Calculated properties

According to r²SCAN+rVV10, the reaction CH3* + H* → CH4(g) (recombinative desorption) at two neighbouring atoms of a step's edge (Si-CH3 and Si-H) on otherwise H-covered 4H-SiC(000-1) with bilayer steps (2.62 nm² cell) has a zero-point energy correction to the activation energy of -0.10 eV.
According to r²SCAN+rVV10, the reaction H* + H* → H2(g) (recombinative desorption) at neighbouring atoms of two dimers in one row (Si-H and Si-H) on otherwise clean Si(001)-2×1, strained by +3.0% in its plane (2.51 nm² cell) (remark: a bare dimer is flat rather than buckled in some state; on this stretched face a flat dimer may be lower) has a zero-point energy correction to the activation energy of -0.10 eV and a zero-point vibrational energy (ZPVE) correction to the reaction energy for forming the separated products of -0.17 eV.